CdZnSnSe4 (space group I-4) by PET-OMat-S (machine-learned potential) -> bulk modulus B_0 28 GPa
Mg₂ZrTaN₄ (space group Imma), Imma-ordered, unlike-pair fraction 62% by PBEsol -> bulk modulus B_0 231 GPa
Cd₄Mg₆TeS₃Se₆ (space group Pm) by MACE-MPA-0 (machine-learned potential) -> bulk modulus B_0 45 GPa
HfCdGa₂ (space group P4/mmm) by PBEsol -> bulk modulus B_0 109 GPa